First-principles data

PET-OMat-S (machine-learned potential) run on Ni3CoB4 (Pm) finished: average volume per atom = 8.0 Å3/atom
EAM (force field) run on AgMo (Cmmm, No. 65) (remark: doubtful: it relaxed to a cell whose proportions differ from the given one's by over 8%) finished: average volume per atom = 17.3 Å3/atom
MACE-MPA-0 (machine-learned potential) run on Co8NbTi3 (R3m, No. 160) finished: average volume per atom = 12.6 Å3/atom
PET-OMat-S (machine-learned potential) run on MoN2W (P-3m1, No. 164), ε_[0001] = +3%, uniaxial finished: average volume per atom = 10.3 Å3/atom
PBE run on Al10Fe2Sc (Cmcm, No. 63) finished: average volume per atom = 15.3 Å3/atom
rev-vdW-DF2 run on BP2Sb (P3m1, No. 156) finished: average volume per atom = 20.0 Å3/atom
AM05 run on AuSbSe2 (P3m1, No. 156) finished: average volume per atom = 29.4 Å3/atom
SevenNet-l3i5 (machine-learned potential) run on In2GaAlO6 (P-6m2) finished: average volume per atom = 11.6 Å3/atom